{"formula": "dehydrated a-SiO₂ (strained, exposed Si sites, 1.4 free OH nm⁻²)", "case": "surface Si atom (bonded to 3 O, and to Cl of the adsorbate; 0.9 Å below the adsorbate-free surface's top heavy atom) beside reacted TaCl5 (inserted into a surface Si-O bond), at a coverage of 0.69/nm²", "xc": "r2SCAN ΔSCF on r2SCAN+rVV10 geometries", "remark": "its lab check passed, but had no case like this; one small patch, and a learned potential made the glass; the surface is metastable, as it has a lower form; other products may be lower", "E_B(Si 2p3/2) (adsorbate-free surface E_vac = 0, calibrated to one experimental line) [eV]": 109.27, "Si 2p3/2 BE shift from the substrate signal [eV]": 0.46, "initial-state contribution to the substrate-referenced silicon 2p3/2 binding-energy shift [eV]": 0.71, "Si 2p3/2 XPS shift due to final-state effects, measured from the substrate's own peak [eV]": -0.25}
{"formula": "bare, unpassivated NiSi(010) (space group No. 62, Pnma setting, b shortest)", "case": "surface Si atom (bonded to 4 Ni and Si, and to O of the adsorbate; 0.1 Å below the adsorbate-free surface's top heavy atom; one of 2 alike) beside intact adsorbed acetylacetone (enol), at a coverage of 0.89/nm²", "xc": "RPBE ΔSCF on r2SCAN+rVV10 geometries", "remark": "its lab check passed, but had no case like this; the thin slab distorts; the surface is metastable, as it has a lower form", "Fermi-referenced Si 2p3/2 XPS binding energy calibrated to a single measured peak [eV]": 100.07, "Si 2p3/2 BE shift from the substrate signal [eV]": 0.39}
{"formula": "clean Si(100)-p(2×2) with buckled dimers", "case": "surface Si atom (bonded to 3 Si, and to C of the adsorbate; 0.2 Å below the adsorbate-free surface's top heavy atom; one of 2 alike) beside reacted InMe3 (split into CH3In (on Si) and 2 × CH3 (on Si)), at a coverage of 0.85/nm²", "xc": "r2SCAN ΔSCF on r2SCAN+rVV10 geometries", "remark": "its lab check passed, but had no case like this; other products may be lower", "E_B(Si 2p3/2) (adsorbate-free surface E_vac = 0, calibrated to one experimental line) [eV]": 104.41, "Si 2p3/2 BE shift from the substrate signal [eV]": 0.16, "initial-state contribution to the substrate-referenced silicon 2p3/2 binding-energy shift [eV]": -0.04, "Si 2p3/2 XPS shift due to final-state effects, measured from the substrate's own peak [eV]": 0.20}
{"formula": "a-Si₃N₄ with 4.3 NH₂/nm² and 4.3 NH/nm²", "case": "surface Si atom (bonded to 3 N, and to F of the adsorbate; 1.8 Å below the adsorbate-free surface's top heavy atom) beside reacted hexafluorobutadiene (split into C4F5 (on N) and F (on Si)), at a coverage of 0.86/nm²", "xc": "HSE06 ΔSCF on r2SCAN+rVV10 geometries", "remark": "its lab check passed, but had no case like this; one small patch, and a learned potential made the glass; the surface is metastable, as it has a lower form; other products may be lower", "E_B(Si 2p3/2) (adsorbate-free surface E_vac = 0, calibrated to one experimental line) [eV]": 105.89, "Si 2p3/2 BE shift from the substrate signal [eV]": 0.62}
{"formula": "bare Ru(0001)", "case": "Si atom (in ClSi; bonded to Cl, and to 3 Ru of the surface) of reacted SiCl2 (split into ClSi (on Ru) and Cl (on Ru)), coverage 0.99 per nm²", "xc": "PBEsol ΔSCF on r2SCAN+rVV10 geometries", "remark": "its lab check passed, but had no case like this; other products may be lower", "Fermi-referenced Si 2p3/2 XPS binding energy calibrated to a single measured peak [eV]": 99.51}
{"formula": "Si-terminated bare CoSi₂(111) surface (outermost trilayer Si-Co-Si)", "case": "surface Si atom (bonded to 3 Co and 2 Si, and to O of the adsorbate; 0.1 Å below the adsorbate-free surface's top heavy atom) beside intact adsorbed W(CO)6, at a coverage of 0.91/nm²", "xc": "RPBE ΔSCF on r2SCAN+rVV10 geometries", "remark": "its lab check passed, but had no case like this; partly dissociated, with a bond stretched by over 18%; at best metastable, as a reacted form is lower", "Fermi-referenced Si 2p3/2 XPS binding energy calibrated to a single measured peak [eV]": 99.71, "Si 2p3/2 BE shift from the substrate signal [eV]": 0.21}
{"formula": "clean (110) surface of RuAl", "case": "Si atom (bonded to 2 N and 2 C) of intact adsorbed SiMe2(NMe2)2, at a coverage of 1.00/nm²", "xc": "RPBE ΔSCF on r2SCAN+rVV10 geometries", "remark": "its lab check passed, but had no case like this; the hole is probably overscreened in this small cell", "Fermi-referenced Si 2p3/2 XPS binding energy calibrated to a single measured peak [eV]": 101.83}